Computed values

| crystal | space group | functional | mixing enthalpy with respect to I4/mmm Mn2AlSi and I4/mmm Mn2GaSi [meV per atom] | isotropic Poisson ratio (VRH) | isotropic aggregate VP [km s⁻¹] | S-wave velocity of the polycrystalline material [km s⁻¹] | elastic Debye temperature θD [K] |
|---|---|---|---|---|---|---|---|
| manganese aluminum gallium silicide (Mn6AlGa2Si3) | No. 71 | GGA-PBEsol | -3.062 | 0.324 | 6.325 | 3.227 | 471.6 |